Computed values

With r2SCAN+D3(BJ), we obtain for MgAcGeBr (R-3m) a lattice parameter a of 4.553 Å, a lattice parameter c of 40.99 Å, a ρ_calc of 5.468 g/cc and a nearest-neighbor distance averaged over all atoms of 2.964 Å. With r²SCAN, we obtain for GaO (gallium(II) oxide) (Immm) a lattice parameter a of 3.310 Å, a unit-cell parameter b of 3.949 Å, a lattice parameter c of 8.243 Å, a ρ_calc of 5.285 g/cc, a nearest-neighbor distance averaged over all atoms of 1.955 Å and a smallest first-neighbour distance of oxygen of 1.955 Å. Calculations on Hf2MoPt (Fm-3m) with r²SCAN yield a lattice parameter a of 6.579 Å, a ρ_calc of 15.12 g/cc and a nearest-neighbor distance averaged over all atoms of 2.849 Å. Calculations on NbMoCN (R3m) (pressure: 10 GPa) with r²SCAN yield a lattice parameter a of 3.102 Å, a lattice parameter c of 15.09 Å, a ρ_calc of 8.513 g/cc, a nearest-neighbor distance averaged over all atoms of 2.124 Å, a smallest first-neighbour distance of carbon of 2.066 Å and a first-shell C bond distance (max.) of 2.168 Å. Calculations on AgHg2BSe4 (I-4) with r²SCAN yield a lattice parameter a of 5.808 Å, a lattice parameter c of 11.45 Å, a ρ_calc of 7.186 g/cc, a nearest-neighbor distance averaged over all atoms of 2.303 Å, a smallest first-neighbour distance of mercury of 2.675 Å and a first-shell Hg bond distance (max.) of 2.732 Å. With r²SCAN, we obtain for Cd2HgS2Te (P3m1) a lattice parameter a of 4.325 Å, a lattice parameter c of 10.61 Å, a ρ_calc of 5.965 g/cc and a nearest-neighbor distance averaged over all atoms of 2.589 Å. With r²SCAN, we obtain for AlO (Immm) a lattice parameter a of 3.255 Å, a unit-cell parameter b of 3.711 Å, a lattice parameter c of 8.303 Å, a ρ_calc of 2.846 g/cc, a nearest-neighbor distance averaged over all atoms of 1.888 Å and a mean Al–neighbor distance (4 nearest neighbors) of 1.919 Å. In experiments on CaZrO3 (perovskite type, Pnma), the density is 4.621 g/cm³ (X-ray cell volume). Calculations on CaZrO3 (calcium zirconium trioxide) (R3c) with HSE yield a lattice parameter a of 5.641 Å, a lattice parameter c of 14.35 Å, a ρ_calc of 4.517 g/cc and a nearest-neighbor distance averaged over all atoms of 2.103 Å. With r²SCAN, we obtain for Mg3TaN3 (Cmcm) ((100) in-plane biaxial strain of +2%) a lattice parameter a of 7.687 Å, a unit-cell parameter b of 10.81 Å, a lattice parameter c of 4.514 Å, a ρ_calc of 5.239 g/cc, a nearest-neighbor distance averaged over all atoms of 2.015 Å and a smallest first-neighbour distance of nitrogen of 1.914 Å. Experiment gives CsHF2 (I4/mcm) a density of 3.86 g/cm³. With r²SCAN, we obtain for CsHF2 (cesium hydrogen fluoride) (R-3m) a lattice parameter a of 4.650 Å, a lattice parameter c of 14.99 Å, a ρ_calc of 3.050 g/cc and a nearest-neighbor distance averaged over all atoms of 1.605 Å. Calculations on LaScGa2 (P4/mmm) (+0.5% uniaxial strain along [001]) with r²SCAN yield a lattice parameter a of 3.545 Å, a lattice parameter c of 7.159 Å, a ρ_calc of 5.969 g/cc, a nearest-neighbor distance averaged over all atoms of 2.998 Å, a smallest first-neighbour distance of lanthanum of 3.277 Å and a first-shell La bond distance (max.) of 3.580 Å. Calculations on CsRb2KS2 (P-4m2) with r²SCAN yield a lattice parameter a of 5.510 Å, a lattice parameter c of 7.790 Å, a ρ_calc of 2.858 g/cc, a nearest-neighbor distance averaged over all atoms of 3.355 Å, a smallest first-neighbour distance of potassium of 3.314 Å and a first-shell K bond distance (max.) of 3.314 Å.